Simulation summary

Within r²SCAN, rutile HfO2 (at a pressure of 9 GPa) is found to have a calculated minimum direct energy gap of 4.657 eV. When HfO2 (phase not stated) at ambient pressure is measured, the smallest direct gap is 5.9 eV.
Within PBEsol, MgO (under biaxial strain of +1.6% in the (111) plane) is found to have an E_strained − E_unstrained of 5.635 meV/atom and an average in-plane stress (σ_xx + σ_yy)/2 (tensile > 0) of 5.847 GPa.
Within PBE, Ni3Fe [Pmmn] (remark: doubtful: it includes the strain energy of another functional's geometry) is found to have an energy difference ΔE with respect to the P2/m phase of -42.31 meV/atom.
LaSb5O12 [R-3m] (under biaxial strain of -1.2% in the (0001) plane) was studied in PBEsol, where its E_strained − E_unstrained equals 3.221 meV/atom and its average in-plane stress (σ_xx + σ_yy)/2 (tensile > 0) equals -2.983 GPa.
Fe2Pd [I4/mmm] was studied in PBEsol, where its mass density equals 9.559 g/cm3, its avg. NN distance r_NN equals 2.577 Å, its lattice constant a equals 2.600 Å, its c equals 11.21 Å and its average distance from the Pd site to its 12 nearest neighbors equals 2.633 Å.
Mo2SSe3 [P-3m1] (under biaxial strain of +0.75% in the (0001) plane) was studied in r2SCAN+D3(BJ), where its calculated minimum direct energy gap equals 1.401 eV.
Within MACE-MPA-0 (machine-learned potential), ZnSiO3 [Ibam] (under biaxial strain of -1% in the (100) plane) is found to have an E_strained − E_unstrained of 1.287 meV/atom and an average in-plane stress (σ_xx + σ_yy)/2 (tensile > 0) of -1.405 GPa.
Within PET-OMAD-S (machine-learned potential), HgZnSSe [R3m] (-2.4% uniaxial strain along [0001]) (remark: without LO-TO splitting) is found to have a highest Γ-point phonon frequency of 276 cm-1.
Within HSEsol, a sheet of CuAlTe2 (+1.5% uniaxial strain in its plane, at right angles to a shortest lattice vector) is found to have a valence band maximum below the vacuum level of 5.11 eV.
Within PBE, a freestanding sheet of InSe (uniaxially strained by +4% along a shortest lattice vector, transverse dimensions unchanged) is found to have a CBM effective mass of 0.39 mₑ.
Within GFN1-xTB (tight binding), W3MoS8 [Imm2] (under biaxial strain of +2% in the (010) plane) is found to have a direction-averaged hole mass m_h (harmonic mean) of 0.763 mₑ, an E_strained − E_unstrained of 9.309 meV/atom and an average in-plane stress (σ_xx + σ_yy)/2 (tensile > 0) of 4.201 GPa.
Within PBE, CdHg2Zn5S8 [Pm] is found to have a direction-averaged hole mass m_h (harmonic mean) of 0.408 mₑ.
Within vdW-DF-cx, Sb2SeTe2 [R3m] (uniaxial [11-20] strain of +1%) is found to have an E_strained − E_unstrained of 0.521 meV/atom and a uniaxial normal stress (compression negative) of 0.563 GPa.
Within r²SCAN, WRuN [P4/nmm] is found to have a lattice constant a of 2.815 Å, a c of 8.706 Å, a mass density of 14.39 g/cm3, an avg. NN distance r_NN of 2.302 Å, a minimum first-shell distance around N of 2.116 Å and a longest N bond length in the first coordination shell of 2.222 Å.
Within PET-OMat-S (machine-learned potential), ZrTa2W3C6 [Cm] is found to have a bulk modulus K of 307 GPa.
Within PBE, a freestanding sheet of NbWS4 is found to have a near-Fermi-level density of states (DOS, window half-width ≈ 0.2 eV) of 0.429 states/eV per atom.
Within PBE, GaAlP2 [P3m1] (remark: without LO-TO splitting) is found to have a highest Γ-point phonon frequency of 425 cm-1.
Within BLYP, La2AlGaO6 [R-3] (at a pressure of 20 GPa) is found to have a calculated band gap E_g of 4.42 eV.
Within PBE, LiFeO2 [P6_3mc] (under biaxial strain of +1.5% in the (0001) plane) (remark: not the ground state) is found to have a net magnetization of 1.21 μB/atom.
Within PBEsol, CdZnS2 [P3m1] is found to have a static dielectric constant κ of 9.4.
MnFePtNi [Pmmm] (+2.4% biaxial strain in the (010) plane) was studied in PBE, where its near-Fermi-level density of states (DOS, window half-width ≈ 0.2 eV) equals 1.056 states/eV per atom, its mean carrier speed at the Fermi energy equals 2.978 10⁵ m/s, its spin polarisation of the electronic states near the Fermi level equals -41.70 %, its maximum site-projected spin moment equals 3.226 μB, its E_strained − E_unstrained equals 7.521 meV/atom and its average in-plane stress (σ_xx + σ_yy)/2 (tensile > 0) equals 3.768 GPa.
Within HSE06@PBE, SnSiO4 [P2_1/c] (uniaxial [100] strain of +2%) is found to have a calculated minimum direct energy gap of 3.871 eV.
6H-SiC [P63mc] was studied in GFN1-xTB (tight binding), where its calculated band gap E_g equals 2.27 eV. Experiment gives SiC (P63mc) a band gap of 2.86 eV (α (mainly 6H), 298 K).
Within r²SCAN, TaP [P-62m] is found to have an atomic volume of 17.9 Å3/atom.
TaSbO5 [I4mm] (at a pressure of 20 GPa) was studied in PBEsol, where its lattice constant a equals 5.254 Å, its c equals 7.880 Å, its mass density equals 5.843 g/cm3 and its avg. NN distance r_NN equals 1.823 Å.
Within RPBE, 6H-ZnSe [P63mc] (+3% uniaxial strain along [1-100]) is found to have a calculated band gap E_g of 1.41 eV. As measured, unstrained ZnSe (zincblende, F-43m) has a band gap of 2.7 eV (298 K).
Within PBE+D3(BJ), Ge2CO2 [I-4m2] (-2.4% biaxial strain in the (001) plane, other dimensions held) (remark: without LO-TO splitting) is found to have a highest Γ-point phonon frequency of 813 cm-1.
Within LDA, Zn3CTe [Pmmm] (at a pressure of 8 GPa) is found to have a lattice constant a of 3.228 Å, a cell parameter along the b axis of 3.761 Å, a c of 6.257 Å, a mass density of 7.339 g/cm3, an avg. NN distance r_NN of 2.105 Å and a minimum first-shell distance around Te of 2.628 Å.
Within r2SCAN+rVV10, AlBSb2 [C2/m] is found to have a near-Fermi-level density of states (DOS, window half-width ≈ 0.2 eV) of 0.253 states/eV per atom.
Within PBE, CaZrO2I2 [P4mm] (remark: doubtful) is found to have a direction-averaged hole mass m_h (harmonic mean) of 0.694 mₑ.
Within PBE, BaAlSiH [P3m1] (-0.8% biaxial strain in the (0001) plane) (remark: doubtful: it includes the strain energy of another functional's geometry) is found to have an E_strained − E_unstrained of 3.151 meV/atom.
Within SevenNet-0+D3(BJ) (machine-learned potential), α-Cs3Sb2Cl9 [P321] (ε_biax = -2.25% in the (11-20) plane, all other strains zero) (remark: doubtful) is found to have an E_strained − E_unstrained of 2.961 meV/atom and an average in-plane stress (σ_xx + σ_yy)/2 (tensile > 0) of -0.682 GPa.